When a (001)-oriented surface of ScRu4Sn6 (I-42m) (4.9 Å slab) is calculated with DFT (PBEsol), the calculated band gap is 0.00 eV.
When a (100)-oriented surface of Cd3SnSe4 (I-42m) (12.5 Å slab) is calculated with AM05, the calculated band gap is 0.57 eV.
When the (110) surface of ScIrCoGa (F-43m) (12.9 Å film) is calculated with hybrid DFT (HSE06), the calculated band gap is 0.00 eV.
We ran hybrid DFT (HSE06) on PtAg2Hg2Cu3 (Pmmm) and found that its calculated band gap is 0.00 eV.
When B4As3P (P-43m) is calculated with r²SCANh, the calculated band gap is 1.85 eV.
We ran DFT (r2SCAN) on YCuSe2 (P3m1) and found that its calculated band gap is 1.38 eV.
We ran DFT (LDA) on the (110) surface of Zr4Al (I4/m) (5.0 Å film) and found that its calculated band gap is 0.00 eV.
When the (10-11) surface of SrO (P63/mmc) (9.0 Å film) is calculated with DFT (r2SCAN), the calculated band gap is 2.12 eV. Measurements on bulk SrO (Fm-3m) find a band gap of 5.8 eV.
When ordered Sc0.4In0.4Ga0.2N (Immm) is calculated with sX-LDA, the calculated band gap is 1.72 eV.
We ran DD-RSH-CAM on TiPd2O6 (P-31m) and found that its calculated band gap is 2.44 eV.
When a (010)-oriented surface of Sc5Bi (Cmmm) (7.0 Å slab) is calculated with r²SCAN+SOC, the calculated band gap is 0.00 eV.
When WO2 (Fddd) is calculated with hybrid DFT (HSE06), the calculated band gap is 0.00 eV.